Al/Ni-terminated NiAl(110) with one Al atom 4.2 Å below the surface replaced by Nb
functional: rev-vdW-DF2
h_Nb above the clean-surface top atomic plane: -4.11 Å
Nb displacement from the ideal lattice site: 0.06 Å
r(Nb–nearest Ni): 2.51 Å
r(Nb–nearest Al): 2.90 Å
atoms-in-molecules (AIM) charge of niobium: 0.96 e
maximum displacement of the host atoms: 0.09 Å